Fe3Ni2 [C2/m], (001) surface, 16.5 Å film; WC; density of electronic states g(E) within roughly 0.2 eV on either side of the Fermi level 0.909 states/eV per atom; DOS spin polarization near E_F -62.82 %; maximum local spin moment 2.825 μ_B
Se4SnTi [P2/m]; DFT-LDA; density of electronic states g(E) within roughly 0.2 eV on either side of the Fermi level 0.305 states/eV per atom
B20 NiSi(001) surface, d_slab = 6.7 Å; vdW-DF-C09; density of electronic states g(E) within roughly 0.2 eV on either side of the Fermi level 0.376 states/eV per atom
IrNiSi2 [Pmc21]; DFT-LDA; density of electronic states g(E) within roughly 0.2 eV on either side of the Fermi level 0.339 states/eV per atom
AlCoCuTi(110) surface [P4mm], d_slab = 6.0 Å; GGA-PBE; density of electronic states g(E) within roughly 0.2 eV on either side of the Fermi level 0.638 states/eV per atom
Ge2SiTe2Zn [R3m]; PBE+D3(BJ); density of electronic states g(E) within roughly 0.2 eV on either side of the Fermi level 0.238 states/eV per atom
GaAl, (10-10) film, about 8 Å thick ({211} on the underlying cubic axes); GGA-PBEsol (remark: doubtful); density of electronic states g(E) within roughly 0.2 eV on either side of the Fermi level 0.416 states/eV per atom
Co2P2Sr(101) surface [I4/mmm], d_slab = 10.6 Å; GGA-PBEsol; density of electronic states g(E) within roughly 0.2 eV on either side of the Fermi level 0.639 states/eV per atom; maximum local spin moment 0.000 μ_B
Ge2Na6Zn(010) surface [C2/m], d_slab = 7.8 Å; GGA-PBEsol; density of electronic states g(E) within roughly 0.2 eV on either side of the Fermi level 0.376 states/eV per atom
TiNiSi [P4/nmm]; GGA-PBEsol; density of electronic states g(E) within roughly 0.2 eV on either side of the Fermi level 0.544 states/eV per atom
AuTl2 [I4/mcm]; optB88-vdW; density of electronic states g(E) within roughly 0.2 eV on either side of the Fermi level 0.388 states/eV per atom
Al2CeGa2(100) surface [I4/mmm], d_slab = 4.2 Å; GGA-PBE (remark: doubtful); density of electronic states g(E) within roughly 0.2 eV on either side of the Fermi level 2.225 states/eV per atom; DOS spin polarization near E_F 69.17 %
AgPdAl2 [Fm-3m], (110) surface, 6.6 Å film; r2SCAN meta-GGA; density of electronic states g(E) within roughly 0.2 eV on either side of the Fermi level 0.369 states/eV per atom
φ-AgIn2 [I4/mcm]; PW91; density of electronic states g(E) within roughly 0.2 eV on either side of the Fermi level 0.398 states/eV per atom
L12 Ni3Pt [Pm-3m]; revPBE; density of electronic states g(E) within roughly 0.2 eV on either side of the Fermi level 1.587 states/eV per atom; mean Fermi speed 2.571 10⁵ m/s; DOS spin polarization near E_F -69.43 %; maximum local spin moment 0.769 μ_B
Al4N3P [P3m1]; PBE+D3(BJ); density of electronic states g(E) within roughly 0.2 eV on either side of the Fermi level 0.057 states/eV per atom